{"compound": "orthorhombic Sc2Ru3In", "space_group": "Cmmm, no. 65", "method": "PET-OMAD-S (machine-learned potential)", "shear modulus (VRH average) [GPa]": 63.18, "Young's modulus (Voigt–Reuss–Hill average) [GPa]": 166.7, "Hill-averaged Poisson ratio": 0.319, "speed of sound (longitudinal, polycrystalline) [km s⁻¹]": 5.197, "transverse acoustic velocity vT in polycrystalline form [km s⁻¹]": 2.678, "θD from the mean sound velocity [K]": 354.6}
{"compound": "trigonal Sc2Zr3N4", "space_group": "P-3m1, no. 164", "system": "In_Sc center, 1 out of 8", "method": "MACE-MPA-0 (machine-learned potential)", "energy of substitution [eV]": 5.33}
{"compound": "Ti2W2CN", "space_group": "I-4m2", "system": "(100) surface, 8.4 Å film", "method": "vdW-DF", "electron work function [eV]": 3.56}
{"compound": "tetragonal MnPdP (100) surface", "space_group": "P4/nmm, no. 129", "system": "9.1 Å thick", "method": "PBEsol", "D(E) averaged from about 0.2 eV below to about 0.2 eV above EF [states/eV per atom]": 0.674, "spin polarization P close to the Fermi level [%]": -11.02, "maximum site-projected spin moment [μB]": 2.785}
{"compound": "HfTa2TiSe8", "system": "sheet", "method": "r2SCAN", "remark": "doubtful: the cell's symmetry or starting geometry may have kept it from a lower structure", "D(E) averaged from about 0.4 eV below to about 0.4 eV above EF [states/eV per atom]": 0.395}
{"compound": "Y3PdAl3Si2", "system": "thin (10-10)-oriented layer, thickness t ≈ 12 Å (ordered-cell indices)", "method": "r2SCAN", "D(E) averaged from about 0.2 eV below to about 0.2 eV above EF [states/eV per atom]": 0.251}
{"compound": "Ra2Mg2SbPH2", "space_group": "Pm", "method": "HSE06", "remark": "doubtful", "reciprocal of the direction-averaged inverse hole effective mass [m_e]": 0.572}
{"compound": "ScTiIr", "system": "thin (001)-oriented layer, thickness t ≈ 8 Å (ordered-cell indices)", "method": "EV93", "D(E) averaged from about 0.2 eV below to about 0.2 eV above EF [states/eV per atom]": 1.112}
{"compound": "monoclinic AsSe2", "space_group": "C2/m, no. 12", "system": "two-dimensional (2D) nanosheet, 5 ML", "method": "PBEsol+D3", "valence band maximum below the vacuum level [eV]": 4.97}
{"compound": "tetragonal Pd5Ni", "space_group": "P4/mmm, no. 123", "method": "EAM (force field)", "softest optical mode frequency at q = 0 (negative if unstable) [cm^-1]": 69.83}
{"compound": "LiBa2CuP2", "space_group": "P-6m2", "system": "Cd substituting for Li, 1 in 4", "method": "PBEsol+D3(BJ)", "calculated E_LUMO − E_HOMO [eV]": 0.000}
{"compound": "orthorhombic SrPd2Sb", "space_group": "Pnma, no. 62", "method": "PBEsol", "remark": "without LO-TO splitting", "highest phonon wavenumber at q = 0 (without LO–TO splitting) [cm^-1]": 213}
{"compound": "hexagonal MoVSe2Te2", "space_group": "P-6m2, no. 187", "system": "Ga_V center, 1 out of 4", "method": "r²SCAN+D3(BJ)", "remark": "doubtful", "total spin magnetic moment of the cell [μB]": 3.369}
{"compound": "orthorhombic Cd3ZnSSe3", "space_group": "Amm2, no. 38", "system": "V_Se (q = 0) center (next to 2 Cd and 2 Zn), supercell size: 32 atoms", "method": "HSE06", "calculated widest gap in the density of states around EF [eV]": 1.687, "calculated E_LUMO − E_HOMO [eV]": 1.687}
{"compound": "hexagonal Ti6ZnTe2 (10-10) surface", "space_group": "P-62m, no. 189", "system": "12.2 Å thick", "method": "r²SCAN+rVV10+SOC", "electron work function [eV]": 3.71}
{"compound": "orthorhombic URuB4 (010) surface", "space_group": "Cmmm, no. 65", "system": "14.0 Å thick", "method": "WC", "remark": "doubtful: it includes the strain energy of another functional's geometry", "surface energy per unit area [J m⁻²]": 3.12}
{"compound": "Mg2LaZn4", "space_group": "I4/mmm", "method": "optB88-vdW", "remark": "doubtful", "D(E) averaged from about 0.2 eV below to about 0.2 eV above EF [states/eV per atom]": 0.419}
{"compound": "tetragonal KNaNbOF5 (100) surface", "space_group": "P4/nmm, no. 129", "system": "11.9 Å thick", "method": "HLE16", "electron affinity (EA) [eV]": 6.10}
{"compound": "PtPdTe3S", "system": "Cu_Pt center in a sheet, 1 out of 4", "method": "r2SCAN", "remark": "doubtful: it includes the strain energy of another functional's geometry", "energy of substitution [eV]": 1.38}
{"compound": "tetragonal Zr2AuAg", "space_group": "I4/mmm, no. 139", "method": "HSE06", "D(E) averaged from about 0.4 eV below to about 0.4 eV above EF [states/eV per atom]": 0.841}
{"compound": "WPt2", "space_group": "Cmcm", "method": "r²SCAN+SOC", "V/N [Å3/atom]": 15.2}
{"compound": "monoclinic Sr2Pt2GaAl", "space_group": "C2/c, no. 15", "system": "Al_i (q = 0) center, 24-atom simulation cell, with respect to the elemental phases", "method": "BEEF-vdW", "remark": "doubtful: it includes the strain energy of another functional's geometry", "formation energy E_f [eV]": 2.11}
{"compound": "PtPd3", "space_group": "P-6m2", "system": "(11-20) surface, 5.5 Å film", "method": "TASK", "D(E) averaged from about 0.2 eV below to about 0.2 eV above EF [states/eV per atom]": 1.659}
{"compound": "tetragonal Li2BaAs2", "space_group": "I4/mmm, no. 139", "method": "HSE03", "calculated band gap [eV]": 0.47}
{"compound": "D019 Ti3In (10-10) surface", "system": "10.1 Å thick", "method": "r2SCAN", "D(E) averaged from about 0.2 eV below to about 0.2 eV above EF [states/eV per atom]": 1.379}
{"compound": "monoclinic Hf4SiC2", "space_group": "P2_1/m, no. 11", "system": "V_Si (q = 0) center, supercell size: 28 atoms", "method": "HSE06", "D(E) averaged from about 0.4 eV below to about 0.4 eV above EF [states/eV per atom]": 0.349}
{"compound": "tetragonal Mg6YTi", "space_group": "P4/mmm, no. 123", "system": "V_Ti (q = 0) center, 32-atom simulation cell, with respect to the elemental phases", "method": "PBEsol", "formation energy E_f [eV]": 0.37}
{"compound": "cubic RuZn6", "space_group": "Fm-3m, no. 225", "method": "r2SCAN", "D(E) averaged from about 0.4 eV below to about 0.4 eV above EF [states/eV per atom]": 0.329}
{"compound": "tetragonal Ti6NiAg3Al2", "space_group": "I4mm, no. 107", "method": "r2SCAN", "E_form [eV atom⁻¹]": -0.13}
{"compound": "rhombohedral ordered In0.4Al0.6P (11-20) surface", "space_group": "R3m, no. 160", "system": "4.0 Å thick", "method": "PBEsol", "electron affinity (EA) [eV]": 3.78}
{"compound": "monoclinic ScGa2AlO6", "space_group": "C2/c, no. 15", "system": "F_O center (next to 1 Al, 1 Ga and 2 Sc), 4.17% F substitution", "method": "HSE06", "calculated widest gap in the density of states around EF [eV]": 4.579, "calculated E_LUMO − E_HOMO [eV]": 0.000}
{"compound": "orthorhombic Ti6CO2", "space_group": "Pnnm, no. 58", "method": "PBEsol", "K0 [GPa]": 187}